Computed values

According to HSE06, Hf2GaN (space group P63/mmc, hexagonal) has an elastic constant C33 of 291.0 GPa, an elastic constant C44 of 124.8 GPa, a Poisson's ratio (Hill average) of 0.224, a longitudinal speed of sound in a polycrystal of 5.246 km/s, a transverse speed of sound in a polycrystal of 3.131 km/s and an elastic Debye temperature of 414.4 K.
At the HSE06 level, Ca2PtAu (space group P4/mmm, tetragonal) shows an elastic constant C33 of 82.48 GPa, an elastic constant C44 of 29.46 GPa, a Poisson's ratio (Hill average) of 0.311, a longitudinal speed of sound in a polycrystal of 3.270 km/s, a transverse speed of sound in a polycrystal of 1.714 km/s and an elastic Debye temperature of 201.4 K.
According to PBEsol, LuSc3O6 (space group R3, rhombohedral) has an elastic constant C33 of 236.2 GPa, an elastic constant C44 of 83.76 GPa, a Poisson's ratio (Hill average) of 0.302, a longitudinal speed of sound in a polycrystal of 7.114 km/s, a transverse speed of sound in a polycrystal of 3.785 km/s and an elastic Debye temperature of 550.8 K.
According to HSE06, Mg2RuIn3 (space group R-3m) has an elastic constant C33 of 175.7 GPa, an elastic constant C44 of 54.27 GPa, a highest zone-centre vibration of the computed cell of 264.7 cm⁻¹, a Poisson's ratio (Hill average) of 0.305, a longitudinal speed of sound in a polycrystal of 4.392 km/s and a transverse speed of sound in a polycrystal of 2.327 km/s.
At the PBEsol level, YAgZnAl2 (space group I4mm) shows an elastic constant C33 of 130.7 GPa, an elastic constant C44 of 51.10 GPa, a Poisson's ratio (Hill average) of 0.298, a longitudinal speed of sound in a polycrystal of 5.137 km/s, a transverse speed of sound in a polycrystal of 2.755 km/s and an elastic Debye temperature of 344.9 K.
According to rVV10, Hf2SSe2Te (space group P3m1, trigonal) has an elastic constant C33 of 42.56 GPa, an elastic constant C44 of 10.58 GPa and a Poisson's ratio (Hill average) of 0.242.
At the PBEsol level, SrScInSnO6 (space group R3, rhombohedral) shows an elastic constant C33 of 202.7 GPa, an elastic constant C44 of 56.39 GPa, a Poisson's ratio (Hill average) of 0.315, a longitudinal speed of sound in a polycrystal of 6.225 km/s, a transverse speed of sound in a polycrystal of 3.237 km/s and an elastic Debye temperature of 456.6 K.
According to PBEsol, MgYPt2Al2 (space group P-3m1, trigonal) has an elastic constant C33 of 126.3 GPa, an elastic constant C44 of 38.52 GPa, a Drude plasma energy (mean over directions) of 5.694 eV, a Drude plasma energy (in the basal plane) of 5.806 eV, a Drude plasma energy (along c) of 5.461 eV and a resistivity times mean free path, ρλ (mean over directions) of 10.98 10⁻¹⁶ Ω m².
At the PBEsol level, K2AgOBr (space group P4/mmm, tetragonal) shows an elastic constant C33 of 141.8 GPa, an elastic constant C44 of 13.00 GPa, a Poisson's ratio (Hill average) of 0.264, a longitudinal speed of sound in a polycrystal of 3.812 km/s, a transverse speed of sound in a polycrystal of 2.159 km/s and an elastic Debye temperature of 247.4 K.
According to HSE06, Hf2Zr2Al3 (space group P6/mmm, hexagonal) has an elastic constant C33 of 216.8 GPa, an elastic constant C44 of 87.17 GPa, a Poisson's ratio (Hill average) of 0.182, a longitudinal speed of sound in a polycrystal of 5.621 km/s, a transverse speed of sound in a polycrystal of 3.506 km/s and an elastic Debye temperature of 427.1 K.
According to PBEsol, Hf2V3Cr (space group R-3m, rhombohedral) has an elastic constant C33 of 233.4 GPa, an elastic constant C44 of 29.96 GPa, a Poisson's ratio (Hill average) of 0.405, a longitudinal speed of sound in a polycrystal of 4.599 km/s, a transverse speed of sound in a polycrystal of 1.835 km/s and an elastic Debye temperature of 249.1 K.
At the HSE06 level, TiCuIn (space group P63/mmc, hexagonal) shows an elastic constant C33 of 190.5 GPa, an elastic constant C44 of 52.99 GPa, a Poisson's ratio (Hill average) of 0.278, a longitudinal speed of sound in a polycrystal of 5.059 km/s, a transverse speed of sound in a polycrystal of 2.806 km/s and an elastic Debye temperature of 364.2 K.
At the PBEsol level, ZrTi2InB (space group P4/mmm, tetragonal) shows an elastic constant C33 of 303.4 GPa, an elastic constant C44 of 67.92 GPa, a Drude plasma energy (mean over directions) of 3.091 eV, a Drude plasma energy (in the basal plane) of 3.032 eV, a Drude plasma energy (along c) of 3.206 eV and a resistivity times mean free path, ρλ (mean over directions) of 15.01 10⁻¹⁶ Ω m².
According to r2SCAN, Cu2HgSiSe4 (space group I-42m, tetragonal) has an elastic constant C33 of 82.52 GPa, an elastic constant C44 of 34.57 GPa, a Poisson's ratio (Hill average) of 0.330, a longitudinal speed of sound in a polycrystal of 4.028 km/s, a transverse speed of sound in a polycrystal of 2.029 km/s and an elastic Debye temperature of 239.8 K.
At the r2SCAN level, CuIn3P2Se2 (space group P-4m2, tetragonal) shows an elastic constant C33 of 84.73 GPa, an elastic constant C44 of 37.99 GPa, a Poisson's ratio (Hill average) of 0.310, a longitudinal speed of sound in a polycrystal of 4.450 km/s, a transverse speed of sound in a polycrystal of 2.334 km/s and an elastic Debye temperature of 265.2 K.
At the PBEsol level, Ti2InO (space group P63/mmc) shows an elastic constant C33 of 238.4 GPa, an elastic constant C44 of 86.67 GPa, a Poisson's ratio (Hill average) of 0.297, a longitudinal speed of sound in a polycrystal of 5.885 km/s, a transverse speed of sound in a polycrystal of 3.163 km/s and an elastic Debye temperature of 435.8 K.
At the PBEsol level, Zr3Pt2PdZn3 (space group P-62m, hexagonal) shows an elastic constant C33 of 148.3 GPa, an elastic constant C44 of 70.76 GPa, a Poisson's ratio (Hill average) of 0.375, a longitudinal speed of sound in a polycrystal of 4.453 km/s, a transverse speed of sound in a polycrystal of 1.992 km/s and an elastic Debye temperature of 260.6 K.
According to rVV10, Pb2Sc2STe4 (space group R3m, rhombohedral) has an elastic constant C33 of 37.30 GPa, an elastic constant C44 of 9.92 GPa and a Poisson's ratio (Hill average) of 0.309.
At the HSE06 level, CaZnGa2Al (space group I-4m2, tetragonal) shows an elastic constant C33 of 158.9 GPa, an elastic constant C44 of 56.89 GPa, a Poisson's ratio (Hill average) of 0.176, a longitudinal speed of sound in a polycrystal of 5.370 km/s, a transverse speed of sound in a polycrystal of 3.368 km/s and an elastic Debye temperature of 409.9 K.
At the HSE06 level, Ta2MoN3 (space group P-62c, hexagonal) shows an elastic constant C33 of 641.5 GPa, an elastic constant C44 of 174.4 GPa, a Poisson's ratio (Hill average) of 0.296, a longitudinal speed of sound in a polycrystal of 6.549 km/s, a transverse speed of sound in a polycrystal of 3.526 km/s and an elastic Debye temperature of 525.8 K.
At the PBEsol level, ScAgO (space group P4/nmm, tetragonal) shows an elastic constant C33 of 111.0 GPa, an elastic constant C44 of 16.63 GPa, a Poisson's ratio (Hill average) of 0.335, a longitudinal speed of sound in a polycrystal of 4.654 km/s, a transverse speed of sound in a polycrystal of 2.320 km/s and an elastic Debye temperature of 312.1 K.
At the r2SCAN level, SrAg2SnSi (space group I4mm, tetragonal) shows an elastic constant C33 of 106.7 GPa, an elastic constant C44 of 35.79 GPa, a Poisson's ratio (Hill average) of 0.291, a longitudinal speed of sound in a polycrystal of 4.085 km/s, a transverse speed of sound in a polycrystal of 2.216 km/s and an elastic Debye temperature of 259.6 K.
At the SOGGA level, YTi2InC (space group P4/mmm, tetragonal) shows an elastic constant C33 of 268.2 GPa, an elastic constant C44 of 66.66 GPa, a Poisson's ratio (Hill average) of 0.216, a longitudinal speed of sound in a polycrystal of 6.382 km/s, a transverse speed of sound in a polycrystal of 3.842 km/s and an elastic Debye temperature of 489.3 K.
According to PBEsol, CaAuRuSi2 (space group I-4m2, tetragonal) has an elastic constant C33 of 217.1 GPa, an elastic constant C44 of 72.26 GPa, a Poisson's ratio (Hill average) of 0.277, a longitudinal speed of sound in a polycrystal of 5.358 km/s, a transverse speed of sound in a polycrystal of 2.977 km/s and an elastic Debye temperature of 383.7 K.